Within SevenNet-l3i5 (machine-learned potential), WAlSe3S (space group Amm2) is found to have a formation energy of -0.38 eV/atom.
Within vdW-DF-cx, Ti4AuC2Sb (space group P-6m2) is found to have a formation energy of -0.75 eV/atom.
Within r²SCAN+SOC, TiNb2Pt (space group Ama2) is found to have a formation energy of -0.59 eV/atom.
Within r2SCAN, Ca2Sc3GaTe8 (space group Pm) is found to have a formation energy of -1.22 eV/atom.